DFT-r2SCAN run on ilmenite-type zinc metastannate in R-3, No. 148 finished: electron density-of-states effective mass = 0.23 mₑ, smallest principal value of the conduction-band effective mass tensor = 0.23 mₑ, electron effective mass in the heaviest direction = 0.24 mₑ, vertical energy gap from the conduction band edge to the next band up = 4.09 eV, hole DOS mass = 12.22 mₑ, mh* along the lightest direction = 2.25 mₑ
r2SCAN+rVV10 run on LiSbS2 in Pna2_1, No. 33 finished: electron density-of-states effective mass = 1.79 mₑ, smallest principal value of the conduction-band effective mass tensor = 0.26 mₑ, electron effective mass in the heaviest direction = 3.09 mₑ, vertical energy gap from the conduction band edge to the next band up = 0.02 eV, hole DOS mass = 0.52 mₑ, mh* along the lightest direction = 0.11 mₑ
DFT-r2SCAN run on LiAs in P21/c finished: electron density-of-states effective mass = 0.98 mₑ, smallest principal value of the conduction-band effective mass tensor = 0.41 mₑ, electron effective mass in the heaviest direction = 1.31 mₑ, vertical energy gap from the conduction band edge to the next band up = 0.81 eV, hole DOS mass = 1.30 mₑ, mh* along the lightest direction = 0.34 mₑ
r2SCAN+U+rVV10 run on InCrO3 in R-3 finished: electron density-of-states effective mass = 0.23 mₑ, minimum energy separation to the next conduction band for states near the CBM = 1.23 eV, smallest principal value of the conduction-band effective mass tensor = 0.36 mₑ, electron effective mass in the heaviest direction = 0.37 mₑ, vertical energy gap from the conduction band edge to the next band up = 1.36 eV, hole DOS mass = 4.71 mₑ
r2SCAN+rVV10 run on silver aluminum disulfide in P-4m2, No. 115 finished: electron density-of-states effective mass = 0.25 mₑ, smallest principal value of the conduction-band effective mass tensor = 0.24 mₑ, electron effective mass in the heaviest direction = 0.30 mₑ, vertical energy gap from the conduction band edge to the next band up = 1.26 eV, hole DOS mass = 3.25 mₑ, mh* along the lightest direction = 1.22 mₑ
DFT-r2SCAN run on tungsten sulfoselenide in P-6m2, No. 187 finished: electron density-of-states effective mass = 1.58 mₑ, smallest principal value of the conduction-band effective mass tensor = 0.31 mₑ, vertical energy gap from the conduction band edge to the next band up = 1.04 eV, hole DOS mass = 0.80 mₑ, mh* along the lightest direction = 0.67 mₑ, maximum eigenvalue of the hole effective-mass tensor = 1.00 mₑ
r2SCAN+rVV10 run on ZnBeP2Se6 in R3, No. 146 finished: electron density-of-states effective mass = 0.40 mₑ, smallest principal value of the conduction-band effective mass tensor = 0.21 mₑ, electron effective mass in the heaviest direction = 1.72 mₑ, vertical energy gap from the conduction band edge to the next band up = 0.76 eV, hole DOS mass = 3.77 mₑ, mh* along the lightest direction = 0.59 mₑ
r2SCAN+rVV10 run on HfZr2Cl6 in Cm finished: electron density-of-states effective mass = 2.57 mₑ, smallest principal value of the conduction-band effective mass tensor = 0.77 mₑ, electron effective mass in the heaviest direction = 0.86 mₑ, vertical energy gap from the conduction band edge to the next band up = 0.41 eV, hole DOS mass = 3.02 mₑ, mh* along the lightest direction = 0.45 mₑ
r2SCAN+rVV10 run on InHfS3Cl in Pmma, No. 51 finished: electron density-of-states effective mass = 1.42 mₑ, smallest principal value of the conduction-band effective mass tensor = 0.44 mₑ, electron effective mass in the heaviest direction = 3.86 mₑ, vertical energy gap from the conduction band edge to the next band up = 0.02 eV, hole DOS mass = 1.22 mₑ, mh* along the lightest direction = 0.23 mₑ
r2SCAN+D4 run on BC2N in P222_1, No. 17 finished: electron density-of-states effective mass = 0.43 mₑ, minimum energy separation to the next conduction band for states near the CBM = 0.78 eV, smallest principal value of the conduction-band effective mass tensor = 0.30 mₑ, electron effective mass in the heaviest direction = 0.56 mₑ, vertical energy gap from the conduction band edge to the next band up = 0.87 eV, hole DOS mass = 0.47 mₑ
r2SCAN+rVV10 run on PbGaI5 in I-4, No. 82 finished: electron density-of-states effective mass = 5.99 mₑ, smallest principal value of the conduction-band effective mass tensor = 0.81 mₑ, electron effective mass in the heaviest direction = 2.91 mₑ, vertical energy gap from the conduction band edge to the next band up = 0.55 eV, hole DOS mass = 3.09 mₑ, mh* along the lightest direction = 0.12 mₑ
DFT-r2SCAN run on Li8HfO6 in R-3, No. 148 finished: electron density-of-states effective mass = 7.44 mₑ, smallest principal value of the conduction-band effective mass tensor = 1.66 mₑ, electron effective mass in the heaviest direction = 5.08 mₑ, vertical energy gap from the conduction band edge to the next band up = 0.31 eV, hole DOS mass = 3.69 mₑ, mh* along the lightest direction = 1.60 mₑ